DFT results

When a surface W atom (bonded to 10 W, and to Mo and Cl of the adsorbate; level with the adsorbate-free surface's top heavy atom; one of 2 alike) beside the adsorbed product of the step MoOCl4 → MoOCl3* + Cl* on bare W(110) (coverage 0.88 per nm²) is calculated with r²SCAN+rVV10 (remark: not fully relaxed in its magnetic state; the product may have lower forms), the shortest W-W bond distance is 2.66 angstrom, the largest bonded W–W distance is 3.16 angstrom, the surface–adsorbate W–Mo bond length is 2.47 angstrom and the surface–adsorbate W–Cl bond length is 2.60 angstrom.